formula; system; functional; remark; result
Ga2O3 (amorphous); "Ga atom (with a share of the trapped electrons; neighbours O at 1.83, 1.89 and 1.97 Å; nearest metal Ga at 2.45 Å; 1.73 Å from the defect) at an O vacancy (charge 0; the missing O was bonded to 3 Ga; nearest metals Ga at 1.3 Å, Ga at 1.7 Å, Ga at 3.0 Å, Ga at 3.2 Å and Ga at 3.3 Å)"; HSE06 on r2SCAN geometries; "such values missed their lab check; a learned potential made the glass; includes a lasting rearrangement of the glass"; "gallium-71 quadrupolar coupling C_Q -35.1 MHz; electric-field-gradient (EFG) asymmetry η 0.24"
melt-quenched amorphous InGaZnO4 (quench rate 3 K/ps); "Ga atom (bonded to 4 O; 3.88 Å from the defect) at an O vacancy holding one H (charge +1; as H on metal; the missing O was bonded to 1 In, 1 Ga and 1 Zn; nearest metals In at 1.7 Å, Ga at 2.1 Å, Zn at 2.2 Å, Zn at 2.8 Å and Ga at 3.0 Å)"; HSE06 on r2SCAN geometries; "such values missed their lab check; a learned potential made the glass"; gallium-71 quadrupolar coupling C_Q -19.2 MHz